{"formula": "monoclinic Ta₄Pd₃Te₁₆", "sg": "C2/m", "case": "r²SCAN geometry, b < c < a setting", "xc": "PBEsol + Boltzmann transport with a constant mean free path", "remark": "not checked against measurements; without dispersion, so weakly bound layers or chains may lie too far apart", "three-axis average of the transverse orbital MR at a field-mean free path product of 100 T nm [%]": 2.6, "three-axis average of the transverse orbital MR at a field-mean free path product of 1000 T nm [%]": 71, "orbital contribution to the longitudinal magnetoresistance at Bλ = 100 T nm, averaged over x, y and z [%]": 1.8, "orbital contribution to the longitudinal magnetoresistance at Bλ = 1000 T nm, averaged over x, y and z [%]": 41}